DFT results

When LaSc3S6 in P2_1/m, No. 11 is calculated with r²SCAN with spin–orbit coupling, the spin-splitting energy ΔE (VB) is 0.00 meV, the spin-splitting coefficient αVB is 0.00 eV Å, the conduction-electron spin splitting is 0.00 meV and the linear spin-splitting coefficient of the conduction band is 0.00 eV Å.
When Cu4CoS4 in I-42m, No. 121 is calculated with DFT-r2SCAN, the resistivity–mean free path product along the worst axis is 296 ×10⁻¹⁶ Ω m².
We ran r²SCAN+rVV10 on CsSmS2 in R-3m, No. 166 and found that its average Bader volume of Cs is 35.8 Å3, its average Bader volume of Sm is 18.1 Å3 and its average Bader volume of S is 32.9 Å3.
When C6H6IN in P3_2, No. 145 is calculated with r²SCAN+rVV10, the Bader partial charge averaged over C sites is 0.01 e, the Bader partial charge averaged over H sites is 0.18 e, the Bader partial charge averaged over N sites is -1.25 e and the Bader partial charge averaged over I sites is 0.08 e.
When ThPaN3 in Pnma, No. 62 is calculated with r²SCAN shifted to the HSE06 gap, the direct absorption onset at α = 1 μm⁻¹ is 3.35 eV, the theoretical optical absorption onset relative to Eg is 0.15 eV, the direct absorption onset at α = 10 μm⁻¹ is 3.66 eV, the α_direct at λ = 589 nm is 0.00 per μm and the ideal solar cell efficiency for a 0.5 μm thick absorber with direct absorption only is 2.1 %.
We ran DFT-r2SCAN on the 119Sn Mössbauer parameters of SrAu9Sn2 in R-3m, No. 166 and found that its isomer shift (IS) at the Sn site relative to CaSnO3 or SnO2 is 2.98 mm/s, its Sn Mössbauer ΔEQ is 0.10 mm/s, its electric field gradient (EFG) Vzz at tin nuclei is -1.15 ×10²¹ V/m² and its asymmetry parameter of the electric field gradient at Sn is 0.28.
When Ba3Rh2IrO9 in R-3m is calculated with DFT-r2SCAN, the Fermi-level DOS projected onto Ba 5d orbitals (per eV per Ba atom) is 0.061, the Fermi-level DOS projected onto Rh 4d orbitals (per eV per Rh atom) is 0.94, the Fermi-level DOS projected onto Ir 5d orbitals (per eV per Ir atom) is 1.02 and the Fermi-level DOS projected onto O 2p orbitals (per eV per O atom) is 0.32.
We ran r²SCAN+rVV10 on Tl3Cr2ZrSe6 in C2/m and found that its theoretical bandgap energy is 0.00 eV.
We ran r²SCAN+rVV10 on Re2SCl12 in P2_1/m, No. 11 and found that its nearest-neighbour S–Cl distance is 2.00 Å and its nearest-neighbour Re–Cl distance is 2.28 Å.
We ran DFT-r2SCAN on NiRu2Al3 in P4/mmm, No. 123 and found that its Bader partial charge averaged over Ni sites is -1.40 e, its Bader partial charge averaged over Ru sites is -2.30 e and its Bader partial charge averaged over Al sites is 2.00 e.
When Mg5Ga3 in Fmmm, No. 69 is calculated with DFT-r2SCAN, the volume-normalized absorption cross section of a small nanosphere in water (400–700 nm) is 6.7 μm²/μm³ and the volume-normalized absorption cross section of a small nanosphere in water (700–1350 nm) is 2.3 μm²/μm³.
We ran DFT-r2SCAN on RbEr(SO4)2 in P-3, No. 147 and found that its electron mass m* in the basal (ab) plane is 0.59 m₀ and its me* along c is 0.54 m₀.